Simulation summary

Q: What does DFT-PBEsol give for WHfTiS6 (P312)?
A: The formation energy from the elements is -1.0 eV atom⁻¹.

Q: What does rev-vdW-DF2 give for AgAuS2 (#14) (remark: doubtful: it includes the strain energy of another functional's geometry)?
A: The formation energy from the elements is -0.1 eV atom⁻¹.

Task: estimate the r2SCAN+rVV10 result for an isolated sheet of Te6Ti2Zr (#162) (1-layer).
Answer: formation energy from the elements -0.8 eV atom⁻¹

Task: estimate the DFT-PBEsol result for AlCrMn (#107).
Answer: formation energy from the elements -0.2 eV atom⁻¹